Computed values

compound, symmetry, system, method, remark, surface energy [J/m²]
trigonal CaAgGaSb2 (11-20) surface, "P3m1, No. 156", 4.5-Å-thick slab, PBEsol, -, 0.4
Mg2SSe, R3m, "(11-20) surface, 6.1 Å film", r2SCAN, doubtful: it includes the strain energy of another functional's geometry, 0.6
rhombohedral Ga2AsSb (11-20) surface, "R3m, No. 160", 6.3-Å-thick slab, PBEsol, -, 0.6
rock-salt lead(II) selenide (110) surface, -, 13.2-Å-thick slab, WC, doubtful: it includes the strain energy of another functional's geometry, 0.4
trigonal Pb3C2Ge (11-20) surface, "P3m1, No. 156", 8.0-Å-thick slab, r2SCAN, doubtful: it includes the strain energy of another functional's geometry, 0.6
trigonal GaAlNP (11-20) surface, "P3m1, No. 156", 8.6-Å-thick slab, SevenNet-l3i5 (machine-learned potential), -, 0.2
La2Sb, I4/mmm, "(100) surface, 6.9 Å film", PBE, doubtful: it includes the strain energy of another functional's geometry, 0.9
tetragonal gold dioxide (001) surface, "I41/amd, No. 141", 11.8-Å-thick slab, PBEsol, -, 1.5
rock-salt rubidium chloride (001) surface, -, 9.8-Å-thick slab, LDA, doubtful: it includes the strain energy of another functional's geometry, 0.2
orthorhombic Zr2NbCN2 (010) surface, "Imm2, No. 44", 6.8-Å-thick slab, optB88-vdW, doubtful: it includes the strain energy of another functional's geometry, 1.7
rhombohedral Li4MgHg2Ge (11-20) surface, "R3m, No. 160", 9.1-Å-thick slab, r²SCAN+SOC, doubtful: it includes the strain energy of another functional's geometry, 0.7
TaN, P-62m, "(10-10) surface, 6.0 Å film", PW91, doubtful: it includes the strain energy of another functional's geometry, 3.3
rhombohedral Hg2STe (11-20) surface, "R3m, No. 160", 4.4-Å-thick slab, r2SCAN, -, 0.1
hexagonal HfCoGa (10-10) surface, "P-62m, No. 189", 6.0-Å-thick slab, LDA, doubtful: it includes the strain energy of another functional's geometry, 2.8
tetragonal FeNi3ZnAl3 (110) surface, "P4mm, No. 99", 4.1-Å-thick slab, SevenNet-0 (machine-learned potential), -, 1.6
rhombohedral GaAlO3 (0001) surface, "R-3, No. 148", 4.4-Å-thick slab, PBEsol, -, 1.2